Simulation summary

| Crystal | Symmetry | System | Theory | Remark | Result |
|---|---|---|---|---|---|
| cubic Cs2H6NaSc(110) surface | Fm-3m | 6.3 Å film | HSE06 | - | IP 5.31 eV |
| tetragonal MoTa2(110) surface | I4/mmm | 6.8 Å film | r2SCAN | - | DOS near EF (about ±0.2 eV) 0.993 states/eV per atom |
| orthorhombic CuLa2Pd2(100) surface | Immm | 9.1 Å film | PBEsol+DMFT | - | largest local d moment surviving at long times in the paramagnet 0.006 μ_B; largest unscreened (instantaneous) d-shell local moment 0.738 μ_B; quasiparticle mass renormalization 1.005 |
| orthorhombic ClGdO3Se | Pnma | substitutional nitrogen on the oxygen site (N_O) (2-fold site), 1 in 12 | PBEsol | - | energy of substitution 4.79 eV |
| hexagonal AuBaGe | P6_3/mmc | substitutional indium on the gold site (In_Au), 1 in 8 | PBEsol | - | DOS near EF (about ±0.4 eV) 0.662 states/eV per atom |
| tetragonal KN2Ta(110) surface | I-42d | 4.1 Å film | HSE06 | - | electron affinity χ 2.38 eV |
| tetragonal Ir2PdTi3 | P4/mmm | neutral vacant iridium site (Va_Ir), 24-atom cell | vdW-DF2 | - | DOS near EF (about ±0.4 eV) 1.073 states/eV per atom |
| HfVMn4 | F-43m | neutral Hf-on-V antisite, 24-atom cell | r2SCAN | doubtful | DOS near EF (about ±0.4 eV) 0.805 states/eV per atom; spin polarization P close to the Fermi level 33.52 %; total spin moment ms of the cell 21.13 μ_B; largest atomic spin magnetic moment 2.337 μ_B |
| cubic BiCs2F6 | Fm-3m | - | HSE06 | doubtful: it includes the strain energy of another functional's geometry | ΔEf -2.42 eV atom⁻¹ |
| hexagonal In3Sn3Y10 | P-62m | neutral vacant yttrium site (Va_Y) (next to 3 In, 3 Sn and 2 Y), 32-atom cell | r2SCAN | - | average outward breathing displacement of the defect's nearest neighbours -0.041 Å; maximum host-atom displacement 0.183 Å |
| tetragonal IrMg5Pd4 | P4/mmm | substitutional platinum on the iridium site (Pt_Ir), 1 in 4 | SOGGA | doubtful: it includes the strain energy of another functional's geometry | energy of substitution -1.26 eV |
| orthorhombic barium sulfate (BaSO4) | Pnma | (100) facet, 4.4 Å film | r²SCAN+D3(BJ)-ATM | - | IP 6.93 eV |